Simulation summary

Tb2Ni2Zn (Immm, No. 71); r²SCAN; colour CIELAB (L*): 79; colour CIELAB (a*): 0.00; colour CIELAB (b*): -1; colour CIELAB (C*): 1
InB5O8(OH)2 (C2, No. 5); r²SCAN; elastic constant (C11): 343 GPa; elastic constant (C12): 123 GPa; elastic constant (C13): 104 GPa; elastic constant (C22): 415 GPa; elastic constant (C23): 102 GPa; elastic constant (C33): 365 GPa
Pd6SnTe2 (I4mm); r²SCAN; volume: 19.0 Å³ per atom
C10H13IO5S (P-1, No. 2); r2SCAN+rVV10; computed least direct gap with spin-orbit coupling: 2.85 eV
CoNi14Al (Amm2, No. 38); r²SCAN; quadrupole coupling size (Al): 0.480 MHz; highest NQR line (Al): 0.142 MHz
Rb3Sc2CrTe6 (C2/m, No. 12); r2SCAN+rVV10; mean electron effective mass: 2.60 electron masses
Y2SiI2 (P-3m1, No. 164); r2SCAN+rVV10; mean Bader basin volume (Y): 16.4 Å³; mean Bader basin volume (Si): 35.8 Å³; mean Bader basin volume (I): 46.6 Å³
AgIrSbO6 (P-31c, No. 163); r²SCAN; formation energy: -0.89 eV per atom
Ir2ZnIn (P4/mmm, No. 123); r²SCAN; formation energy: -0.19 eV per atom
Sr2PdCu6Si (R-3m, No. 166); r²SCAN; permittivity at 633 nm (ε1): -8.0; permittivity at 633 nm (ε2): 15
Cd5SeS4 (R3m); r2SCAN+rVV10; electron mass (in the ab plane): 0.15 m_e; electron mass (along c): 0.15 m_e
NaSi3BO8 (P-1); r2SCAN shifted to the HSE06 gap; onset of direct absorption at 1 per μm: 8.21 eV; computed onset above band gap: 1.04 eV; onset of direct absorption at 10 per μm: 9.20 eV; direct absorption at 589 nm: 0.00 per μm; efficiency of an ideal solar cell 0.5 μm thick by direct absorption: 0.0 %
Na2ZnMnO4 (P2/m, No. 10); r2SCAN+U; volume: 10.3 Å³ per atom
Hf2Zn2C (R-3m); r²SCAN; resistivity times mean free path along worst axis: 41.9 ×10⁻¹⁶ Ω m²
NaLiHSiB3O8 (P2_1/c, No. 14); r2SCAN shifted to the HSE06 gap; refractive index at long wavelengths: 1.54; electronic permittivity: 2.37; refractive index at 589 nm: 1.55; birefringence at long wavelengths: 0.053; birefringence at 589 nm: 0.054; Abbe number: 89
Ca2Au7Sn (P-4m2, No. 115); r²SCAN; states at the Fermi level per eV per atom of its element (Ca 3d): 0.26; states at the Fermi level per eV per atom of its element (Au 5d): 0.070; states at the Fermi level per eV per atom of its element (Sn 5s): 0.074; states at the Fermi level per eV per atom of its element (Sn 5p): 0.54
Li(H2Se)(SeH) (C2/m); r2SCAN + SOC; r2SCAN gap with the coupling: 3.64 eV
Mg8Pd2Sn (Imm2, No. 44); r²SCAN; plasma frequency: 4.84 eV; rms Fermi velocity: 7.87 ×10⁵ m/s; resistivity times mean free path: 17.4 ×10⁻¹⁶ Ω m²; lowest plasma frequency: 4.36 eV; highest plasma frequency: 5.48 eV; resistivity times mean free path along best axis: 13.9 ×10⁻¹⁶ Ω m²
InNbO4 (C2/m); r²SCAN; mean Bader basin volume (In): 12.3 Å³; mean Bader basin volume (Nb): 9.6 Å³; mean Bader basin volume (O): 15.5 Å³
LuVF6 (C2/m, No. 12); r2SCAN+U; electrons per atom (filled shells, Lu 5d): 0.9; band centre from the valence band top (filled shells, Lu 5d): -5.30 eV; electrons per atom (filled shells, Lu 4f): 14; band centre from the valence band top (filled shells, Lu 4f): -2.90 eV; electrons per atom (filled shells, V 3d): 2.9; band centre from the valence band top (filled shells, V 3d): -2.35 eV
C17H12N2 (P-1, No. 2); r2SCAN+rVV10 shifted to the HSE06 gap; refractive index at long wavelengths: 1.88; electronic permittivity: 3.55; refractive index at 589 nm: 1.98; birefringence at long wavelengths: 0.685; birefringence at 589 nm: 0.853; Abbe number: 11
TiAl3-type Pd3In (I4/mmm, No. 139); r²SCAN; plasma frequency: 5.89 eV; rms Fermi velocity: 7.90 ×10⁵ m/s; resistivity times mean free path: 11.4 ×10⁻¹⁶ Ω m²; lowest plasma frequency: 5.55 eV; highest plasma frequency: 6.52 eV; resistivity times mean free path along best axis: 9.20 ×10⁻¹⁶ Ω m²
La2Ru2In (Immm, No. 71); r²SCAN; permittivity at 633 nm (ε1): 1.9; permittivity at 633 nm (ε2): 22
SrCaInN (Cmcm); r²SCAN (remark: metallic, and in good metals electrons carry most of the heat); bulk over shear modulus: 1.49; longitudinal sound speed: 4.31 km/s; transverse sound speed: 2.56 km/s; mean sound speed: 2.84 km/s; Debye temperature: 291 K; minimum lattice thermal conductivity: 0.62 W/(m K)